First-principles data

- rutile GeO2 (space group P42/mnm), Hf substituting for Ge, 1 in 8: DFT-PBEsol lattice constant a 4.488 Å, lattice constant c 2.929 Å, mean distance from the doped site to its 6 nearest neighbours 2.029 Å, change in volume per atom 4.305 %
- C15 ZrMo2 (space group Fd-3m), point defect Nb_Mo, 6.25% Nb-doped: DFT (r2SCAN) lattice constant a 7.612 Å, mean distance from the doped site to its 6 nearest neighbours 2.718 Å, change in volume per atom 0.472 %
- HfTi2GeO8 (space group P2/m), point defect N_O (next to 1 Ge and 2 Ti), site fraction 1/16: DFT-PBE lattice constant a 4.652 Å, lattice constant b 3.054 Å, lattice constant c 9.337 Å, mean distance from the doped site to its 3 nearest neighbours 2.019 Å, change in volume per atom 0.771 %
- Mg2SnCdSe4 (space group P4/mmm): DFT-PBEsol lattice constant a 4.006 Å, lattice constant c 11.26 Å
- BiNbO4 (space group Pnna), point defect N_O (2-fold site), site fraction 1/32: DFT-PBE lattice constant a 5.812 Å, lattice constant b 11.87 Å, lattice constant c 5.084 Å, mean distance from the doped site to its nearest neighbour 2.052 Å, change in volume per atom 0.738 %
- TiSiC2 (space group Cm), As substituting for C (site 3 of 10), 1 in 20: DFT (r2SCAN) lattice constant a 26.96 Å, lattice constant b 3.215 Å, lattice constant c 5.597 Å, mean distance from the doped site to its 4 nearest neighbours 2.309 Å, change in volume per atom 3.355 %
- fluorite-type CoSi2, point defect As_Si, site fraction 1/16: DFT (LDA) lattice constant a 5.289 Å, mean distance from the doped site to its 4 nearest neighbours 2.295 Å, change in volume per atom 0.900 %
- GaAlNAs (space group Pmm2): DFT-PBE lattice constant a 3.519 Å, lattice constant b 3.678 Å, lattice constant c 5.125 Å
- zinc blende HfC (space group F-43m): DFT-PBEsol lattice constant a 4.995 Å, density 10.15 g/cm³, mean distance to the nearest neighbour 2.163 Å, shortest distance between two atoms 2.163 Å [observed: HfC (NaCl type, Fm-3m): density 12.67 g/cm³ (X-ray density)]
- Pt5CdAs (space group P4/mmm): DFT-PBE lattice constant a 4.021 Å, lattice constant c 7.274 Å
- CuCoAl2 (space group P4/mmm): DFT (LDA) lattice constant a 2.816 Å, lattice constant c 5.909 Å
- SiO2 (space group I41/amd), N substituting for O, 5% N: DFT-PBE lattice constant a 3.549 Å, lattice constant c 8.581 Å, mean distance from the doped site to its 3 nearest neighbours 1.825 Å, change in volume per atom 0.601 %